DFT results

wurtzite InN [P63mc], Bi on In's site / HSE06 (remark: this charge state isn't settled) / nearest-neighbour Bi–N distance, charge state +2 2.12 Å / Bi displacement from the ideal lattice site, charge state +2 0.01 Å